Simulation summary

NaSSbSe [R3m], H_i[0], 28-atom host supercell; HSE; calculated widest gap near the Fermi level 1.126 eV; largest spin moment on one atom 0.055 μB
B2 nickel monoaluminide, (110) surface, 6.1-Å-thick slab; PW91 (remark: doubtful: it includes the strain energy of another functional's geometry); surface energy 1.49 J/m²
ordered SbCl1.5I1.5 [P31m], isolated sheet, 1L; PBE+D3(BJ); calculated smallest direct gap 2.512 eV
InBi, (100) film, about 12 Å thick; GGA-PBEsol (remark: doubtful); density of states within about 0.2 eV of the Fermi level 0.573 states/eV per atom
Ga2LiPd [Fm-3m], (110) surface, 6.6-Å-thick slab; GGA-PBE; surface energy 0.76 J/m²
Ge3N8Si2Sn [R3m], Al_Si (6-fold site), substituted fraction x = 1/4; GGA-PBEsol; substitution energy 1.04 eV
Zn3SSe2 [P63mc]; Stillinger-Weber (force field); volume 21.9 Å³ per atom
C54 TiGe2 [Fddd], (010) surface, 10.7 Å film; rev-vdW-DF2 (remark: doubtful: it includes the strain energy of another functional's geometry); surface energy 1.54 J/m²
ordered Si0.25Ge0.75 [Imm2], (010) surface, 6.5-Å-thick slab passivated with hydrogen; DFT-LDA; ionization potential 4.57 eV
tungsten (W), film, in (001) orientation,, ~14 Å thick, outermost W replaced by Au; GGA-PBEsol; work function 5.11 eV
SSe3TaW [P3m1], V_Ta[0], 24-site supercell, all Δμ = 0 relative to the elemental phases; optB88-vdW (remark: doubtful: it includes the strain energy of another functional's geometry); formation energy 4.12 eV
tetragonal strontium nickel tungstate, (100) surface, 11.2-Å-thick slab; r2SCAN+rVV10 (remark: not the ground state); electron affinity 4.19 eV